r2SCAN meta-GGA gives P replacing S (next to 1 Cu and 3 In) in copper indium sulfide (space group #160) (1 in 14) a lattice constant a of 3.908 Å, a unit-cell parameter c of 19.30 Å, an average bond length at the dopant site (4 nearest neighbors) of 2.433 Å and a volume change per atom of 0.180 %.

r2SCAN+D3(BJ) gives Hg$_{3}$As$_{2}$Cl$_{2}$ (space group #2) a lattice constant a of 4.385 Å, a b of 5.967 Å and a unit-cell parameter c of 8.346 Å.